At the r2SCAN level, Ca3SbO6 (space group C2/m) shows a Sb 5s orbital occupancy per atom of 0.6, a normalized first moment of the occupied Sb 5s projected density of states about EF of -7.02 eV, a Sb 5p orbital occupancy per atom of 1.0, a normalized first moment of the occupied Sb 5p projected density of states about EF of -3.89 eV, an O 2p orbital occupancy per atom of 5.2 and a normalized first moment of the occupied O 2p projected density of states about EF of -1.70 eV.

At the r2SCAN level, YPdPtZn (space group R3m) shows an Y 4d orbital occupancy per atom of 2.0, a normalized first moment of the occupied Y 4d projected density of states about EF of -2.77 eV, a Pd 4d orbital occupancy per atom of 9.4, a normalized first moment of the occupied Pd 4d projected density of states about EF of -3.12 eV, a Pt 5d orbital occupancy per atom of 9.2 and a normalized first moment of the occupied Pt 5d projected density of states about EF of -3.30 eV.

According to r2SCAN, MgMo2Ir3 (space group P4/mmm) has a Mo 4d orbital occupancy per atom of 5.2, a normalized first moment of the occupied Mo 4d projected density of states about EF of -3.03 eV, an Ir 5d orbital occupancy per atom of 8.0 and a normalized first moment of the occupied Ir 5d projected density of states about EF of -3.17 eV.

At the r2SCAN level, Pt5GeSi (space group P4/mmm) shows a Pt 5d orbital occupancy per atom of 9.0, a normalized first moment of the occupied Pt 5d projected density of states about EF of -3.69 eV, a Ge 4s orbital occupancy per atom of 1.6, a normalized first moment of the occupied Ge 4s projected density of states about EF of -9.01 eV, a Ge 4p orbital occupancy per atom of 2.6 and a normalized first moment of the occupied Ge 4p projected density of states about EF of -5.31 eV.

According to r2SCAN+U+rVV10, HgFe2Br8 (space group C2/m) has a Hg 5d orbital occupancy per atom of 10, a normalized first moment of the occupied Hg 5d projected density of states about the VBM of -5.65 eV, a Fe 3d orbital occupancy per atom of 5.9, a normalized first moment of the occupied Fe 3d projected density of states about the VBM of -5.49 eV, a Br 4p orbital occupancy per atom of 5.5 and a normalized first moment of the occupied Br 4p projected density of states about the VBM of -1.55 eV.

At the r2SCAN level, tau-Zr2Ni21B6 shows a Zr 4d orbital occupancy per atom of 3.1, a normalized first moment of the occupied Zr 4d projected density of states about EF of -3.17 eV, a Ni 3d orbital occupancy per atom of 8.8, a normalized first moment of the occupied Ni 3d projected density of states about EF of -2.20 eV, a B 2p orbital occupancy per atom of 2.8 and a normalized first moment of the occupied B 2p projected density of states about EF of -4.81 eV.

According to r2SCAN, La2RuRh3Ge4 (space group P-4m2) has a La 5d orbital occupancy per atom of 2.1, a normalized first moment of the occupied La 5d projected density of states about EF of -2.78 eV, a La 4f orbital occupancy per atom of 0.2, a normalized first moment of the occupied La 4f projected density of states about EF of -2.09 eV, a Ru 4d orbital occupancy per atom of 7.4 and a normalized first moment of the occupied Ru 4d projected density of states about EF of -2.41 eV.

According to r2SCAN+rVV10, AlHTe (space group P1) has an Al 3p orbital occupancy per atom of 1.9, a H 1s orbital occupancy per atom of 1.0, a normalized first moment of the occupied H 1s projected density of states about the VBM of -5.63 eV, a Te 5s orbital occupancy per atom of 1.7, a normalized first moment of the occupied Te 5s projected density of states about the VBM of -10.93 eV and a Te 5p orbital occupancy per atom of 4.3.

At the r2SCAN level, CaRh6Sb3As (space group P-6m2) shows a Rh 4d orbital occupancy per atom of 8.4, a normalized first moment of the occupied Rh 4d projected density of states about EF of -2.72 eV, a Sb 5s orbital occupancy per atom of 1.5, a normalized first moment of the occupied Sb 5s projected density of states about EF of -10.57 eV, a Sb 5p orbital occupancy per atom of 3.4 and a normalized first moment of the occupied Sb 5p projected density of states about EF of -4.36 eV.

At the r2SCAN level, CrFe2SnC (space group C2/m) shows a Sn 5p orbital occupancy per atom of 3.1, a normalized first moment of the occupied Sn 5p projected density of states about EF of -3.93 eV, a C 2p orbital occupancy per atom of 3.5 and a normalized first moment of the occupied C 2p projected density of states about EF of -4.89 eV.

According to r2SCAN, La2YS3 (space group P-3m1) has a La 5d orbital occupancy per atom of 2.1, a La 4f orbital occupancy per atom of 0.2, a normalized first moment of the occupied La 4f projected density of states about EF of -2.37 eV, an Y 4d orbital occupancy per atom of 2.0, a S 3p orbital occupancy per atom of 4.5 and a normalized first moment of the occupied S 3p projected density of states about EF of -4.92 eV.

At the r2SCAN level, Zn11Ga17Al (space group Cm) shows an Al 3p orbital occupancy per atom of 2.2 and a normalized first moment of the occupied Al 3p projected density of states about EF of -4.89 eV.

According to r2SCAN, Ba2MgZn4Al3 (space group P-4m2) has a Ba 5p orbital occupancy per atom of 6.0, a normalized first moment of the occupied Ba 5p projected density of states about EF of -13.35 eV, a Zn 3d orbital occupancy per atom of 10, a normalized first moment of the occupied Zn 3d projected density of states about EF of -7.29 eV, an Al 3p orbital occupancy per atom of 3.3 and a normalized first moment of the occupied Al 3p projected density of states about EF of -1.94 eV.

At the r2SCAN+rVV10 level, Ga(NH3)2Cl3 (space group C2/m) shows a Ga 4s orbital occupancy per atom of 0.7, a normalized first moment of the occupied Ga 4s projected density of states about the VBM of -6.79 eV, a Ga 4p orbital occupancy per atom of 0.9, a normalized first moment of the occupied Ga 4p projected density of states about the VBM of -3.19 eV, a N 2p orbital occupancy per atom of 4.2 and a normalized first moment of the occupied N 2p projected density of states about the VBM of -5.79 eV.

According to r2SCAN, BaLaInO4 (space group P21/c) has an In 5s orbital occupancy per atom of 0.5, a normalized first moment of the occupied In 5s projected density of states about the VBM of -4.76 eV, an In 5p orbital occupancy per atom of 0.7, a normalized first moment of the occupied In 5p projected density of states about the VBM of -2.70 eV, an O 2p orbital occupancy per atom of 5.0 and a normalized first moment of the occupied O 2p projected density of states about the VBM of -1.42 eV.

According to r2SCAN+U, KCrCl2F (space group P4/mmm) has a K 3p orbital occupancy per atom of 5.9, a normalized first moment of the occupied K 3p projected density of states about EF of -14.78 eV, a Cr 3d orbital occupancy per atom of 4.4, a normalized first moment of the occupied Cr 3d projected density of states about EF of -2.93 eV, a Cl 3p orbital occupancy per atom of 5.7 and a normalized first moment of the occupied Cl 3p projected density of states about EF of -4.76 eV.

According to r2SCAN+U, K2AgFeF6 (space group Fm-3m) has a K 3p orbital occupancy per atom of 6.0, a normalized first moment of the occupied K 3p projected density of states about the VBM of -12.94 eV, an Ag 4d orbital occupancy per atom of 9.9, a normalized first moment of the occupied Ag 4d projected density of states about the VBM of -1.18 eV, a Fe 3d orbital occupancy per atom of 5.5 and a normalized first moment of the occupied Fe 3d projected density of states about the VBM of -6.89 eV.

According to r2SCAN+U, Cu5Mn2O10 (space group P-1) has a Cu 3d orbital occupancy per atom of 9.2, a normalized first moment of the occupied Cu 3d projected density of states about the VBM of -3.50 eV, a Mn 3d orbital occupancy per atom of 4.8, a normalized first moment of the occupied Mn 3d projected density of states about the VBM of -4.32 eV, an O 2p orbital occupancy per atom of 5.0 and a normalized first moment of the occupied O 2p projected density of states about the VBM of -3.47 eV.

At the r2SCAN+rVV10 level, C16H11F3O (space group P-1) shows a F 2p orbital occupancy per atom of 5.1 and a normalized first moment of the occupied F 2p projected density of states about the VBM of -5.95 eV.

At the r2SCAN level, La2YPt4Ga3 (space group P-4m2) shows a Pt 5d orbital occupancy per atom of 8.9, a normalized first moment of the occupied Pt 5d projected density of states about EF of -3.59 eV, a Ga 4s orbital occupancy per atom of 1.2, a normalized first moment of the occupied Ga 4s projected density of states about EF of -6.85 eV, a Ga 4p orbital occupancy per atom of 2.2 and a normalized first moment of the occupied Ga 4p projected density of states about EF of -3.01 eV.

According to r2SCAN, potassium iodate (KIO3) (space group R3) has a K 3p orbital occupancy per atom of 6.0, a normalized first moment of the occupied K 3p projected density of states about the VBM of -11.69 eV, an I 5p orbital occupancy per atom of 2.2, a normalized first moment of the occupied I 5p projected density of states about the VBM of -5.05 eV, an O 2p orbital occupancy per atom of 5.0 and a normalized first moment of the occupied O 2p projected density of states about the VBM of -2.25 eV.

According to r2SCAN, Tl4Pa3NbO12 (space group Im-3m) has a Pa 5f orbital occupancy per atom of 1.5, a normalized first moment of the occupied Pa 5f projected density of states about the VBM of -2.52 eV, a Nb 4d orbital occupancy per atom of 2.5, a normalized first moment of the occupied Nb 4d projected density of states about the VBM of -3.77 eV, an O 2p orbital occupancy per atom of 4.7 and a normalized first moment of the occupied O 2p projected density of states about the VBM of -2.59 eV.

According to r2SCAN, Ti5CoSn3 (space group P63/mcm) has a Sn 5p orbital occupancy per atom of 3.2 and a normalized first moment of the occupied Sn 5p projected density of states about EF of -2.95 eV.

According to r2SCAN, YRhCuAu (space group Pmmm) has an Y 4d orbital occupancy per atom of 2.2, a normalized first moment of the occupied Y 4d projected density of states about EF of -3.49 eV, a Rh 4d orbital occupancy per atom of 8.5, a normalized first moment of the occupied Rh 4d projected density of states about EF of -2.45 eV, a Cu 3d orbital occupancy per atom of 9.7 and a normalized first moment of the occupied Cu 3d projected density of states about EF of -3.19 eV.

According to r2SCAN+rVV10, Rb2LiCl3 (space group Cmcm) has a Rb 4p orbital occupancy per atom of 6.0, a normalized first moment of the occupied Rb 4p projected density of states about the VBM of -8.53 eV, a Cl 3p orbital occupancy per atom of 5.8 and a normalized first moment of the occupied Cl 3p projected density of states about the VBM of -0.75 eV.

At the r2SCAN level, HfCo2RuB (space group P4/mmm) shows a Hf 5d orbital occupancy per atom of 2.8, a normalized first moment of the occupied Hf 5d projected density of states about EF of -3.15 eV, a Co 3d orbital occupancy per atom of 7.9, a normalized first moment of the occupied Co 3d projected density of states about EF of -2.33 eV, a Ru 4d orbital occupancy per atom of 7.4 and a normalized first moment of the occupied Ru 4d projected density of states about EF of -3.29 eV.

At the r2SCAN level, La8Au2Zn (space group C2/m) shows a Zn 3d orbital occupancy per atom of 9.9 and a normalized first moment of the occupied Zn 3d projected density of states about EF of -7.17 eV.

According to r2SCAN, TiIr2Pt (space group P4/mmm) has a Ti 3d orbital occupancy per atom of 2.8, a normalized first moment of the occupied Ti 3d projected density of states about EF of -2.88 eV, an Ir 5d orbital occupancy per atom of 7.9, a normalized first moment of the occupied Ir 5d projected density of states about EF of -3.35 eV, a Pt 5d orbital occupancy per atom of 8.8 and a normalized first moment of the occupied Pt 5d projected density of states about EF of -4.39 eV.

According to r2SCAN, Ba2Au6InAl (space group C2/m) has a Ba 5p orbital occupancy per atom of 6.0, a normalized first moment of the occupied Ba 5p projected density of states about EF of -14.16 eV, an Au 5d orbital occupancy per atom of 9.7, a normalized first moment of the occupied Au 5d projected density of states about EF of -4.62 eV, an In 5s orbital occupancy per atom of 1.4 and a normalized first moment of the occupied In 5s projected density of states about EF of -6.12 eV.

At the r2SCAN level, Sc2CBi (space group P6_3/mmc) shows a Sc 3d orbital occupancy per atom of 1.8, a C 2p orbital occupancy per atom of 3.5, a normalized first moment of the occupied C 2p projected density of states about EF of -2.38 eV, a Bi 6s orbital occupancy per atom of 1.8, a normalized first moment of the occupied Bi 6s projected density of states about EF of -11.44 eV and a Bi 6p orbital occupancy per atom of 3.6.

According to r2SCAN, Pt4Cu2In2B (space group I4/mmm) has an In 5p orbital occupancy per atom of 2.2, a normalized first moment of the occupied In 5p projected density of states about EF of -4.62 eV, a B 2p orbital occupancy per atom of 2.6 and a normalized first moment of the occupied B 2p projected density of states about EF of -5.96 eV.

At the r2SCAN level, HoErO2Se (space group P21/m) shows a Ho 5d orbital occupancy per atom of 1.4, a normalized first moment of the occupied Ho 5d projected density of states about the VBM of -3.36 eV, an Er 5d orbital occupancy per atom of 1.4, a normalized first moment of the occupied Er 5d projected density of states about the VBM of -3.29 eV, an O 2p orbital occupancy per atom of 4.9 and a normalized first moment of the occupied O 2p projected density of states about the VBM of -3.20 eV.